Computed values

formula	space group	functional	result
Rb₃NaPb₂F₉	P3̄m1	r2SCAN	electrons per atom (filled shells, Rb 4p) 6.0; band centre from the Fermi level (filled shells, Rb 4p) -10.14 eV; electrons per atom (filled shells, Pb 6s) 1.6; band centre from the Fermi level (filled shells, Pb 6s) -5.54 eV; electrons per atom (filled shells, Pb 6p) 0.7; band centre from the Fermi level (filled shells, Pb 6p) -4.74 eV
C15H11NO2	P-1	r2SCAN+rVV10	electrons per atom (filled shells, C 2p) 2.7; band centre from the valence band top (filled shells, C 2p) -4.49 eV; electrons per atom (filled shells, H 1s) 0.7; band centre from the valence band top (filled shells, H 1s) -5.23 eV; electrons per atom (filled shells, O 2p) 4.6; band centre from the valence band top (filled shells, O 2p) -3.30 eV